DFT results

Task: estimate the r2SCAN-D4/SMD//B3LYP-D4 with no outer waters result for the aqueous conversion of [Fe(C2H7NO)2(H2O)2]²⁺ (octahedral, quintet, ligand bound by 2 alcohol OH and 2 amine N, protonated at coordinated alcohol O ×2) to [Fe(C2H7NO)2(H2O)3]²⁺ (octahedral, quintet, ligand bound by 1 alcohol OH and 2 amine N, protonated at alcohol O and coordinated alcohol O) (balanced by liquid water; ligand, in any protonation state: ethanolamine) (remark: not checked against measurements).
Answer: standard Gibbs free energy change at 25 °C 15.2 kJ/mol

Q: What does r2SCAN on r2SCAN+rVV10 geometries give for HfS2 (P-3m1) with P on 1.04% of the S sites (3.1×10²⁰ cm⁻³) (bulk layered crystal, periodic array of neutral dopants, at the undoped r2SCAN+rVV10 lattice, no spin-orbit coupling) (remark: not checked against measurements; other states lie between the host-like edges)?
A: The calculated dopant-induced band-gap change ΔE_g between host-derived band edges is 0.003 eV.